We ran PBEsol on Al7 Cu4 Ga1 [R3m, #160] and found that its a is 4.049 Å, its unit-cell edge length c is 39.68 Å, its theoretical density is 4.534 g/cm³ and its average nearest-neighbor distance ⟨dNN⟩ is 2.478 Å.
We ran PBE on Ge9 Ni1 Pr1 Rh1 [C2/c, #15] and found that its a is 6.369 Å, its lattice parameter b is 22.99 Å, its unit-cell edge length c is 6.464 Å and its lattice angle β of the conventional cell is 90.10 deg.
We ran r²SCAN on Ti2NbVN4 [Pmmm] (-3% biaxial strain in the (001) plane) and found that its a is 2.911 Å, its lattice parameter b is 4.141 Å, its unit-cell edge length c is 6.176 Å, its theoretical density is 6.592 g/cm³, its average nearest-neighbor distance ⟨dNN⟩ is 2.067 Å and its shortest N–neighbor distance in the first coordination shell is 2.062 Å.
When B2 N1 P1 [Cmm2, #35] (at 6 GPa) is calculated with PBE+D3(BJ), the a is 2.801 Å, the lattice parameter b is 6.241 Å, the unit-cell edge length c is 4.990 Å, the theoretical density is 2.536 g/cm³, the average nearest-neighbor distance ⟨dNN⟩ is 1.548 Å and the shortest P–neighbor distance in the first coordination shell is 1.764 Å.
When MgGeO2 [C2/m] (at 3 GPa) is calculated with rev-vdW-DF2, the a is 4.287 Å, the lattice parameter b is 4.204 Å, the unit-cell edge length c is 10.36 Å, the theoretical density is 4.589 g/cm³, the average nearest-neighbor distance ⟨dNN⟩ is 2.034 Å and the average Mg-site bond length (5 nearest neighbors) is 2.117 Å.
We ran PBEsol on Hf1 O8 Ti2 Zr1 [I-4, #82] and found that its a is 4.937 Å, its unit-cell edge length c is 10.37 Å, its theoretical density is 6.485 g/cm³ and its average nearest-neighbor distance ⟨dNN⟩ is 1.894 Å.
When As1 Cd2 Fe1 O6 [Cmc21, #36] is calculated with PBE+U, the a is 9.502 Å, the lattice parameter b is 11.15 Å and the unit-cell edge length c is 5.262 Å.
When Ba1 Mn3 O12 V4 [P1, #1] is calculated with PBE+U, the a is 6.553 Å, the lattice parameter b is 6.609 Å and the unit-cell edge length c is 6.613 Å.
We ran PBE+D3(BJ) on Ga1 Ge2 V1 [R3m, #160] (at 1 GPa) and found that its a is 2.802 Å, its unit-cell edge length c is 28.43 Å, its theoretical density is 6.855 g/cm³, its average nearest-neighbor distance ⟨dNN⟩ is 2.695 Å, its shortest Ge–neighbor distance in the first coordination shell is 2.665 Å and its d_max from Ge to its first coordination shell is 3.214 Å.
When Cu1 Ni1 Ru1 [Fmm2, #42] (at 5 GPa) is calculated with PBE, the a is 2.717 Å, the lattice parameter b is 4.258 Å, the unit-cell edge length c is 12.74 Å, the theoretical density is 10.06 g/cm³, the average nearest-neighbor distance ⟨dNN⟩ is 2.465 Å and the shortest Ru–neighbor distance in the first coordination shell is 2.506 Å.
We ran PBE+U on Cu1 Mn1 O6 V2 [R3, #146] and found that its a is 5.105 Å and its unit-cell edge length c is 14.55 Å.
When CdZnGa4O8 [F-43m] (at 20 GPa) is calculated with r²SCAN, the a is 8.260 Å, the theoretical density is 6.891 g/cm³ and the average nearest-neighbor distance ⟨dNN⟩ is 1.945 Å.
We ran PBE+D3(BJ) on 1T-HfSe2 (-1% uniaxial strain along [11-20]) and found that its a is 3.712 Å, its unit-cell edge length c is 6.076 Å, its theoretical density is 7.753 g/cm³, its average nearest-neighbor distance ⟨dNN⟩ is 2.663 Å, its shortest Hf–neighbor distance in the first coordination shell is 2.663 Å and its d_max from Hf to its first coordination shell is 2.671 Å. Measurements on unstrained HfSe2 (P-3m1) find a density of 7.46 g/cm³. Measurements on unstrained HfSe2 (hexagonal, P-3m1) find a = 3.75 Å.
When Ba4 Se1 Te3 [Pm-3m, #221] is calculated with PBEsol, the a is 6.863 Å, the theoretical density is 5.194 g/cm³ and the average nearest-neighbor distance ⟨dNN⟩ is 3.431 Å.
We ran r²SCAN on TaWC2 [C2/m] and found that its a is 10.37 Å, its lattice parameter b is 3.119 Å, its unit-cell edge length c is 8.841 Å, its theoretical density is 14.92 g/cm³, its average nearest-neighbor distance ⟨dNN⟩ is 2.167 Å and its lattice angle β of the conventional cell is 114.8 deg.
We ran PBE on AuAg [R-3m] and found that its a is 2.953 Å, its unit-cell edge length c is 14.28 Å, its theoretical density is 14.08 g/cm³, its average nearest-neighbor distance ⟨dNN⟩ is 2.928 Å and its shortest interatomic distance involving Au is 2.928 Å.